Computed values

1. single oxygen vacancy near the interface between (100)-oriented orthorhombic Hf$_{0.5}$Zr$_{0.5}$O$_2$ and the amorphous Al$_2$O$_3$ beneath it, site 3.3 Å inside orthorhombic Hf$_{0.5}$Zr$_{0.5}$O$_2$, counted from interface 1, coordinated to 1 Hf and 2 Zr: TASK (remark: one site in one model; shallow levels aren't counted) favored charge state at E$_F$ = E$_V$ of orthorhombic Hf$_{0.5}$Zr$_{0.5}$O$_2$ 2 e, thermodynamically stable charge state at E$_F$ = E$_{CBM}$ of orthorhombic Hf$_{0.5}$Zr$_{0.5}$O$_2$ -2 e
2. nonpolar o-phase (Pbcn) HfO$_2$ (011) film with 8 layers of metal ions and vacuum on both sides, orientation given for a 4.9 × 5.7 × 5.2 Å bulk cell, each surface carrying 3 adsorbed H$_2$O per 38 Å²: one-shot HSE06 on r2SCAN+rVV10 orbitals and geometries (remark: the same calculation in r2SCAN+rVV10 missed its lab check) surface formation energy (mean of both faces, relative to the crystal and free H2O at 0 K) -0.04 J m⁻², average adsorption energy E$_{ads}$ per H$_2$O molecule, referenced to the clean slab (negative if favourable) -1.381 eV
3. cubic diamond (carbon), $\mathrm{B_{C}}$–$\mathrm{V_{C}}$ pair, μ$_{tot}$(q = +1) = 0 μB, μ$_{tot}$(q = 0) = 1 μB: DD-r2SCAN (remark: such values missed their lab check) vertical emission energy for radiative electron capture at charge state +1 4.68 eV, vertical optical transition energy for electron ionization at q = 0 4.90 eV, E$_{em}$^vert (h⁺ capture, initial q = 0) 0.69 eV, vertical valence-band-to-defect transition energy, initial charge +1 0.91 eV
4. titanium disilicide (TiSi$_2$) (space group Cmcm, No. 63), B diffusing interstitially, path involves Si kick-out, forming B_Si: RPBE on rescaled r2SCAN geometries (remark: not checked against measurements; one hop wasn't confirmed by a DFT saddle, so a barrier may be higher; reaching this path from the most stable site may cost more) activation barrier for 3D migration neglecting zero-point vibrational energy 1.56 eV, activation energy for three-dimensional migration including r2SCAN zero-point energy 1.51 eV
5. cadmium telluride (CdTe), $\mathrm{Cl_{Te}}$–$\mathrm{V_{Cd}}$ pair, charge -1, C3v symmetry, atom: the defect's Cl, with 3 Cd as neighbours: RPBE at r2SCAN's lattice highest single-atom vibrational wavenumber in a 64-site cell with one k-point and all other atoms frozen 133 cm^-1
6. Mn at the Σ13 (431)[-111] symmetric tilt grain boundary in bcc Mo, one solute atom per 1.01 nm²: RPBE (remark: only its sign in r2SCAN was checked against measurements) change in ideal work of separation per segregant atom, Rice-Wang thermodynamic model, segregant at its most favourable site on either fracture surface (negative if embrittling) -0.15 eV
7. amorphous In-Ga-Zn oxide (In:Ga:Zn = 2:1:2), O atom (bonded to 2 Ga and 1 Zn; 2.15 Å from the defect) at an O vacancy holding two H (charge +2; as one H on metal and a hydroxyl; the missing O was bonded to 3 In and 1 Zn; nearest metals Zn at 1.9 Å, In at 2.1 Å, In at 2.2 Å, Ga at 3.7 Å and In at 3.8 Å): LAK on r2SCAN geometries (remark: such values missed their lab check; a learned potential made the glass) ¹⁷O quadrupolar coupling constant C_Q 3.33 MHz
8. amorphous oxide of Ga and Zn in the atomic ratio 1:2, O atom (bonded to 1 Ga and 3 Zn at 1.82 to 2.19 Å), melt-quench model no. 4, without defects: r2SCAN (remark: such values missed their lab check; a learned potential made the glass) ¹⁷O quadrupolar coupling constant C_Q -2.51 MHz, EFG tensor asymmetry 0.62
9. Si dangling bond (backed by three O) with Sb in place of the Si near the interface of SiO2 on Si0.75Ge0.25(001) strained to Si, 3.6 Å into the a-SiO$_2$ from interface 2: r2SCAN (remark: one site in one model; not checked against measurements) passivation reaction energy (negative if exothermic) exchanging atoms with rhombohedral Sb and Si (Fermi level at mid-gap of Si0.75Ge0.25) 1.50 eV
10. Si(110) covered with hydrogen except at the reacting site, band of the bend of SiH bonded to three Si (4 modes per cell) beside the reacting site before the step SiH2Cl2(g) → SiHCl2* + H* (at two bonded surface atoms (bare Si and bare Si)), A$_{cell}$ = 1.3 nm²: rev-vdW-DF2 (remark: not checked against measurements) infrared intensity per cell for polarization perpendicular to the surface 2.5 km/mol
11. non-crystalline Ga$_2$O$_3$, O atom (bonded to 3 Ga at 1.85 to 1.94 Å), melt-quench model no. 8, without defects: HSE06 on r2SCAN geometries (remark: such values missed their lab check; a learned potential made the glass) ¹⁷O quadrupolar coupling constant C_Q 5.35 MHz
12. GaSb (F-43m) at a substitutional Be doping level of 5.5×10²⁰ cm⁻³ (Ga-site dopant fraction x = 3.12%), periodically arranged neutral impurities, cell dimensions from r2SCAN+rVV10 for the undoped crystal, no spin-orbit interaction: TASK on r2SCAN geometries (remark: the same calculation in HSE06 missed its lab check) optical band gap widening 0.543 eV, free-hole optical mass m$_{opt}$ 0.311 m_0, ω$_p$ (unscreened) 1.56 eV